Computed values

SCAN predicts that ω-tantalum has a density of states within about 0.2 eV of the Fermi level of 0.952 states/eV per atom and a mean Fermi velocity of 5.099 10⁵ m/s.